Compound	Functional	Remark	Allen-Feldman thermal conductivity at 300 K [W/(m K)]	Thermal diffusivity coefficient at 300 K [mm²/s]
amorphous Se0.57Sb0.43	r2SCAN+rVV10	a learned potential made the glass; this method failed its lab check; its conductivities tend to be low	0.195	0.148
amorphous Zn60Al40 oxide	r2SCAN+rVV10	a learned potential made the glass; this method failed its lab check; its conductivities tend to be low	0.837	0.324
amorphous silicon-carbon (6 at.% Si and 94 at.% C, density 2.103 g/cm³)	r2SCAN+rVV10	a learned potential made the glass; this method failed its lab check; its conductivities tend to be low	1.47	0.892
amorphous In0.85Mg0.15Ox	r2SCAN+rVV10	a learned potential made the glass; this method failed its lab check; its conductivities tend to be low	0.766	0.309
amorphous Zr-Hf-O (cation ratio Zr:Hf = 87:13)	r2SCAN+rVV10	a learned potential made the glass; this method failed its lab check; its conductivities tend to be low	1.05	0.409
amorphous Ge35Se38Te27	r2SCAN+rVV10	a learned potential made the glass; this method failed its lab check; its conductivities tend to be low	0.139	0.111
amorphous As29Se38Te33	r2SCAN+rVV10	a learned potential made the glass; this method failed its lab check; its conductivities tend to be low	0.135	0.107
amorphous Si0.81Al0.19Ox	r2SCAN+rVV10	a learned potential made the glass; this method failed its lab check; its conductivities tend to be low	0.939	0.549